DFT results

1. Fm-3m Be2C(111) on R-3m RbLuS2(0001): r2SCAN+rVV10 with HSE06 band edges band offset VBM(film) − VBM(substrate) -1.36 eV, band offset CBM(film) − CBM(substrate) -2.68 eV
2. Fm$\bar{3}$m KI(110)/Cmcm La$_{3}$TaO$_{7}$(110), fit 2: r2SCAN+rVV10 work of separation per unit area 0.775 J m⁻², minimum distance across the interface d$_{min}$ 2.44 angstrom, interface dipole 1.08 eV
3. Mo(110) on SiO$_{2}$(0001) (quartz type): r2SCAN+rVV10 with HSE06 band edges Schottky barrier to the conduction band 2.05 eV; vs measured: Mo on SiO2 (amorphous): Schottky barrier for electrons 3.4 eV (film, 300 K, photoelectric threshold, metal into oxide, internal photoemission)
4. P6$_{3}$/mmc YSF(10$\bar{1}$0)/Pm$\bar{3}$m SrTiO$_{3}$(110) stack: r2SCAN+rVV10 with HSE06 band edges band offset VBM(film) − VBM(substrate) 1.91 eV, band offset CBM(film) − CBM(substrate) 2.10 eV
5. monolayer PdS2 on Ta2Se: r2SCAN+rVV10 with HSE06 band edges (remark: this method failed a lab check: a barrier's change between two contacts, against spectra) Schottky barrier to the conduction band 0.391 eV, Schottky barrier to the valence band 1.85 eV
6. CoV/a-Al$_{2}$O$_{3}$ stack: r2SCAN (remark: a learned potential made the glass; this method failed a lab check: effective work function on HfO₂) eWF 3.98 eV
7. Pnma SrV$_{2}$O$_{6}$(100)/P$\bar{3}$m1 MgI$_{2}$(0001) stack: r2SCAN+rVV10 with HSE06 band edges band offset VBM(film) − VBM(substrate) -3.30 eV, band offset CBM(film) − CBM(substrate) -3.24 eV
8. Fm$\bar{3}$m NaBr(100)/Fm$\bar{3}$m LaP(100): r2SCAN+rVV10 work of separation per unit area 0.800 J m⁻², minimum distance across the interface d$_{min}$ 2.96 angstrom, interface dipole -0.366 eV